DFT results

| Crystal | Symmetry | Theory | Result |
|---|---|---|---|
| VAlF5 | Immm, #71 | r²SCAN+U | elastic constant (C44) 7.5 GPa; elastic constant (C55) 24.1 GPa; elastic constant (C66) 63.9 GPa |
| BiRuY3 | P2_1/m, #11 | r²SCAN+rVV10 | plasma frequency 1.80 eV; rms Fermi velocity 2.52 ×10⁵ m/s; resistivity times mean free path 41.0 ×10⁻¹⁶ Ω m²; lowest plasma frequency 1.70 eV; highest plasma frequency 1.86 eV; resistivity times mean free path along best axis 37.4 ×10⁻¹⁶ Ω m² |